First-principles data

compound & symmetry & method & C$_{44}$ [GPa] & Hill-averaged Poisson ratio & longitudinal acoustic velocity (polycrystalline average) [km s⁻¹] & polycrystalline transverse sound velocity [km s⁻¹] & Debye temperature derived from elastic moduli [K] \\
\hline
BeCu$_{4}$S$_{5}$ & R3m, rhombohedral & PET-OMat-S (machine-learned potential) & 20.13 & 0.389 & 5.178 & 2.207 & 288.9 \\
TaCo$_{5}$Al$_{4}$ & P4/mmm, tetragonal & PET-OMat-S (machine-learned potential) & 120.7 & 0.273 & 6.259 & 3.498 & 505.0 \\